formula & symmetry & functional & minimum B–S interatomic distance [angstrom] & minimum Y–S interatomic distance [angstrom] & minimum Sr–S interatomic distance [angstrom] \\
\hline
SrYBS$_4$ & P2$_1$/m & r²SCAN & 1.92 & 2.72 & 2.99 \\